DFT results

Q: What does r2SCAN meta-GGA give for C at the fcc Rh Σ7 (321)[-111] symmetric tilt GB (solute concentration at the boundary of 1 atom/0.81 nm²) (remark: only its sign was checked against measurements; the host has moments that may be an artifact)?
A: The Rice-Wang change in cleavage work per impurity atom (negative when embrittling), impurity at its minimum-energy site on either cleaved surface is -0.67 eV and the areal change in separation energy caused by the solute, for the most favorable site on either fracture surface is -0.13 J/m².